Sn adatom on free-standing monolayer 2H-MoTe2
functional: HSE06 hybrid DFT
remark: such sites, shapes and spins missed their lab check
Δz of Sn above the outermost atomic plane (q = +1): 2.36 Å
Bader (QTAIM) charge of the Sn atom, q = +1: 0.55 e
N_↑ − N_↓ (q = 0): 2 Bohr magnetons
minimum Sn–Te distance for defect charge 0: 2.84 Å
Δz of Sn above the outermost atomic plane (q = 0): 2.77 Å
Bader (QTAIM) charge of the Sn atom, q = 0: 0.15 e